## 4H-SiC [P6$_3$mc], B–Sc complex (B$_{C}$–Sc$_{Si}$), 4H polytype, charge -1, spin 1/2, on the hexagonal site of C and the quasi-cubic site of Si, about Cs symmetry, nucleus: Si with 3 C at 1.88 to 1.89 Å and 1 B at 1.91 Å, 1.91 Å from the atom with the most spin
PBEsol on HSE06 geometries results
remark: the isotropic part lacks core polarization
isotropic ²⁹Si hyperfine parameter A$_{iso}$: 21.3 MHz
anisotropic ²⁹Si hyperfine constant b (A∥ = a + 2b): -2.06 MHz